First-principles data

## H-loss channel forming RhCl⁻ in DEA to gaseous RhHCl
PBE0-D3(BJ)//ωB97X-D3(BJ) results
remark: not checked against measurements
thermochemical onset at 0 K: 0.95 eV

## gas-phase dissociative ionization e⁻ + TiCl2(OMe)2 → TiCl(OMe)2⁺ + Cl + 2 e⁻
r2SCAN-D4//ωB97X-D3(BJ) results
remark: not checked against measurements
thermochemical onset at 0 K: 11.52 eV

## fragmentation of an isolated HfF(NH$_3$) molecule into HfF⁻ and NH$_3$ upon electron attachment
CCSD(T)//ωB97X-D3(BJ) results
remark: not checked against measurements
thermochemical onset at 0 K: 0.74 eV

## the gas-phase ion-pair formation e⁻ + SiHMe → SiMe⁺ + H⁻ + e⁻
ωB97M-V//ωB97X-D3(BJ) results
remark: not checked against measurements
thermochemical onset at 0 K: 9.29 eV

## gas-phase dissociative electron attachment e⁻ + MoOCl(OMe) → MoCl(OMe)⁻ + O
PBE0-D3(BJ)//ωB97X-D3(BJ) results
remark: not checked against measurements
thermochemical onset at 0 K: 5.05 eV

## the gas-phase dissociative ionization e⁻ + Zr(OMe)3 → Zr(OMe)2⁺ + OCH3 + 2 e⁻
ωB97M-V//ωB97X-D3(BJ) results
remark: not checked against measurements
thermochemical onset at 0 K: 10.86 eV

## the gas-phase dissociative electron attachment e⁻ + HfCl3(OiPr) → HfCl3 + OiPr⁻
PBE0-D3(BJ)//ωB97X-D3(BJ) results
remark: not checked against measurements
thermochemical onset at 0 K: 3.68 eV

## F-loss channel forming WH$_2$F$_3$⁻ in DEA to gaseous WH$_2$F$_4$
ωB97M-V//ωB97X-D3(BJ) results
remark: not checked against measurements; a ground state's spin is unsure; spin-contaminated
thermochemical onset at 0 K: 2.56 eV